Task: estimate the r²SCAN on r²SCAN+rVV10 geometries result for a surface N atom (bonded to H and Si, and to Si of the adsorbate; donating an H bond to N; level with the adsorbate-free surface's top heavy atom) beside the adsorbed product of the step N-SiH2(NEt2)* + H → N-SiH2(NEtCHMe)* + H2 (earlier: SiH2(NEt2)2 binds at N-H and loses NEt2 as HNEt2) on (0001) surface of β-Si3N4 with NH2 and NH coverages of 6.0 and 6.0 nm⁻² (coverage 0.67 per nm²) (remark: the product may have lower forms).
Answer: ground-state Bader charge of N -2.02 e and Bader charge of N with the core hole (hole charge included) -1.60 e